First-principles data

crystal; space group; case; functional; remark; result
ordered Hg0.2Mg0.8Te; No. 82; (100) face, 20.4 Å thick; r²SCAN; -; "average nearest-neighbor distance 2.770 Å; separation of the film's two opposite outermost atomic planes 19.47 Å; shortest interatomic distance 2.722 Å"
alpha-lead dioxide; No. 60; (100) face, 5.1 Å thick; PBEsol; -; "average nearest-neighbor distance 2.050 Å; separation of the film's two opposite outermost atomic planes 4.688 Å; shortest interatomic distance 2.034 Å"
intermetallic Ni5Li4Ga; No. 83; (110) face, 13.2 Å thick; PBE; -; "average nearest-neighbor distance 2.445 Å; separation of the film's two opposite outermost atomic planes 13.10 Å; shortest interatomic distance 2.378 Å"
NiSe; P4/nmm; sheet, 4 layers; PBE+D3(BJ); -; "average nearest-neighbor distance 2.354 Å; vertical height h between the lowest and highest atoms 18.57 Å; avg. interlayer spacing 5.177 Å"
β-gallium(II) sulfide; No. 194; free-standing 2D crystal, 4L; PBE+D3(BJ); -; "average nearest-neighbor distance 2.341 Å; vertical height h between the lowest and highest atoms 27.70 Å; avg. interlayer spacing 7.689 Å"
CuNiSe2S2; No. 10; (110) face, 5.8 Å thick; PBEsol; -; "average nearest-neighbor distance 2.265 Å; separation of the film's two opposite outermost atomic planes 4.205 Å; shortest interatomic distance 2.131 Å"
MoCrSi2 (molybdenum chromium silicide); No. 4; (001) face, 9.4 Å thick; PBEsol; -; "average nearest-neighbor distance 2.400 Å; separation of the film's two opposite outermost atomic planes 7.733 Å; shortest interatomic distance 2.353 Å"
rhodium(III) oxide (Rh2O3); No. 167; (0001) face, 7.0 Å thick; PBE; -; "average nearest-neighbor distance 1.987 Å; separation of the film's two opposite outermost atomic planes 5.732 Å; shortest interatomic distance 1.931 Å"
Li4BaP2 (lithium barium phosphide); No. 141; (110) face, 4.9 Å thick; PBEsol; -; "average nearest-neighbor distance 2.452 Å; separation of the film's two opposite outermost atomic planes 3.369 Å; shortest interatomic distance 2.267 Å"
double perovskite MoZnBa2O6; -; (110) face, 8.7 Å thick; PBE; -; "average nearest-neighbor distance 2.108 Å; separation of the film's two opposite outermost atomic planes 8.379 Å; shortest interatomic distance 1.777 Å"
wurtzite CdSe; P63mc; (10-10) surface, 11.2 Å film; PBEsol; -; "average nearest-neighbor distance 2.589 Å; separation of the film's two opposite outermost atomic planes 9.216 Å; shortest interatomic distance 2.523 Å"
GeSiN2O; No. 9; (010) face, 11.4 Å thick; PBE; -; "average nearest-neighbor distance 1.697 Å; separation of the film's two opposite outermost atomic planes 10.07 Å; shortest interatomic distance 1.623 Å"
intermetallic NbTi; No. 65; (100) face, 4.8 Å thick; PBEsol; -; "average nearest-neighbor distance 2.706 Å; separation of the film's two opposite outermost atomic planes 2.986 Å; shortest interatomic distance 2.692 Å"
NaYZnN2 (sodium yttrium zinc nitride); No. 107; (100) face, 7.1 Å thick; PBE; -; "average nearest-neighbor distance 2.012 Å; separation of the film's two opposite outermost atomic planes 5.431 Å; shortest interatomic distance 1.804 Å"
CrFe2; P-3m1; (10-10) surface, 6.9 Å film; PBEsol; -; "average nearest-neighbor distance 2.348 Å; separation of the film's two opposite outermost atomic planes 5.538 Å; shortest interatomic distance 2.331 Å"
PbSi3CGe3; No. 8; (010) face, 11.5 Å thick; PBEsol; -; "average nearest-neighbor distance 2.171 Å; separation of the film's two opposite outermost atomic planes 9.913 Å; shortest interatomic distance 1.829 Å"
ordered CrBr1.5Cl1.5; -; free-standing 2D crystal; PBEsol; -; "average nearest-neighbor distance 2.383 Å; vertical height h between the lowest and highest atoms 2.941 Å; a 6.102 Å; cell length b 10.60 Å; average distance from Br to its 2 nearest neighbors 2.472 Å; average distance from Cl to its 2 nearest neighbors 2.332 Å"
potassium nitrate phase IV; -; (010) face, 7.9 Å thick; LDA; -; "average nearest-neighbor distance 1.525 Å; separation of the film's two opposite outermost atomic planes 7.258 Å; shortest interatomic distance 1.229 Å"
sodium iron arsenide (NaFeAs); No. 129; (100) face, 5.8 Å thick; PBEsol; doubtful; "average nearest-neighbor distance 2.496 Å; separation of the film's two opposite outermost atomic planes 4.813 Å; shortest interatomic distance 2.246 Å"
α-rubidium tetrafluoroaluminate; No. 127; (100) face, 5.2 Å thick; PBE; -; "average nearest-neighbor distance 1.961 Å; separation of the film's two opposite outermost atomic planes 4.850 Å; shortest interatomic distance 1.750 Å"
C40 chromium disilicide; No. 180; (0001) face, 4.2 Å thick; r²SCAN; -; "average nearest-neighbor distance 2.445 Å; separation of the film's two opposite outermost atomic planes 2.280 Å; shortest interatomic distance 2.445 Å"
K2PtC2 (potassium platinum carbide); No. 164; (11-20) face, 5.1 Å thick; r²SCAN; -; "average nearest-neighbor distance 2.007 Å; separation of the film's two opposite outermost atomic planes 3.240 Å; shortest interatomic distance 1.269 Å"
Hf2ZrSe6 (hafnium zirconium selenide); No. 12; free-standing 2D crystal, thickness 1 layer; PBE+D3(BJ); -; "average nearest-neighbor distance 2.675 Å; vertical height h between the lowest and highest atoms 3.181 Å; a 3.745 Å; cell length b 19.42 Å"
3R-MoSSe; -; free-standing 2D crystal, 3L; PBE+D3(BJ); -; "average nearest-neighbor distance 2.445 Å; vertical height h between the lowest and highest atoms 15.57 Å; avg. interlayer spacing 6.164 Å"